[DFT (PBE)] Li2ZrTeO6 [R3], +1.6% biaxial strain in the (0001) plane, other dimensions held (remark: without LO-TO splitting): highest-frequency Γ mode without LO–TO splitting = 750 cm⁻¹
[r2SCAN meta-GGA] B2 RuTi [Pm-3m] (remark: without LO-TO splitting): highest-frequency Γ mode without LO–TO splitting = 228 cm⁻¹
[DFT (PBE)] ordered Sc0.75Ga0.25N [#65]: computed minimum direct band gap = 0.444 eV
[PBEsol+D3(BJ)] Al8P2As3Sb3 [#156]: computed Eg = 0.17 eV
[WC] RuNi [#123]: average volume per atom = 12.0 Å³ per atom
[r2SCAN meta-GGA] NaH2OCl [#63]: computed minimum direct band gap = 5.920 eV
[DFT (PBEsol)] MgZnNF [#187], ε_biax = -1% in the (0001) plane: (0001) out-of-plane strain = 0.539 %
[DFT (PBE)] B1 lanthanum phosphide: density = 5.086 g/cm^3, avg. NN distance rNN = 3.027 Å, a-axis lattice constant = 6.054 Å, mean P-site bond distance (CN = 6) = 3.027 Å; vs experiment: density = 5.22 g/cm³, a = 6.025 Å (NaCl type)